Formula; Symmetry; System; Functional; Remark; ¹¹B Fermi contact term A_iso [MHz]; ¹¹B anisotropic hyperfine constant b (A∥ = a + 2b) [MHz]
BN; #216; C–C complex (C_B–C_N), charge +1, spin 1/2, about Cs symmetry, nucleus: B with 3 N at 1.55 to 1.59 Å and 1 C at 1.60 Å, 1.6 Å from the atom with the most spin, mean of 2 alike; HSE06; in a test radical the isotropic part was over 25% off the all-electron value; -7.65; 2.92